First-principles data

PBE+U predicts that O3-NaVO$_2$ (ε$_{biax}$ = +1.5% in the (001) plane) (remark: not the ground state) has a net magnetic moment of 0.5 μB per atom.

LDA gives Cu$_2$CoSnSe$_4$ [Fmm2, orthorhombic] (shear strain of +0.75% between the [100] and [010] directions) a net magnetic moment of 0.0 μB per atom.

PBEsol predicts that Sr2MnCoO6 [P4/mmm] has a net magnetic moment of 0.5 μB per atom.

PBE gives Mo₂ReS₆ (molybdenum rhenium sulfide) [P3m1] (at 2 GPa) (remark: doubtful) a net magnetic moment of 0.0 μB per atom.

PBE predicts that NiCoC2O6 [R-3] has a net magnetic moment of 0.5 μB per atom.

Experimentally, Ni (Fm-3m) has a saturation moment per atom of 0.61 μB (fcc, 298 K). PBE gives face-centered cubic Ni a net magnetic moment of 0.6 μB per atom.

SCAN gives GdB$_6$ [Pm-3m, cubic] (at a pressure of 2.5 GPa) a net magnetic moment of 1.0 μB per atom.

LDA predicts that Mn [Im-3m, cubic] (remark: not the ground state) has a net magnetic moment of 0.0 μB per atom.

PBEsol gives orthorhombic perovskite CaRuO$_3$ a net magnetic moment of 0.2 μB per atom.

mBJ predicts that Cs$_2$NaFeF$_6$ [Fm-3m, cubic] has a net magnetic moment of 0.5 μB per atom.

HSEsol predicts that TiV$_3$O$_6$ [R3, rhombohedral] (ε$_{biax}$ = +1% in the (0001) plane, all other strains zero) has a net magnetic moment of 0.1 μB per atom.

RPBE gives FePO$_3$ [R3m, rhombohedral] a net magnetic moment of 0.0 μB per atom.

PBEsol gives TiTaO$_4$ [P-4m2, tetragonal] (at a pressure of 2.5 GPa) a net magnetic moment of 0.1 μB per atom.

PBEsol gives Pb2HfRuO6 [I4/m] (+2.4% biaxial strain in the (110) plane) a net magnetic moment of 0.2 μB per atom.

PBE predicts that Cs$_2$LiFeF$_6$ [P-3m1, trigonal] (with the lattice vectors of Rb$_2$LiFeF$_6$) has a net magnetic moment of 0.5 μB per atom.

WC predicts that quadruple perovskite CaCu$_3$V$_4$O$_{12}$ has a net magnetic moment of 0.0 μB per atom.